First-principles data

Compound & Space group & Functional & Remark & Alloy formation enthalpy from the I4/mmm parent compounds V4Pd and V4Ni [meV/atom] \\
\hline
orthorhombic V8NiPd & Cmmm & r²SCAN+rVV10 & doubtful: the cell and its end members may not have kept one structure & 16.04 \\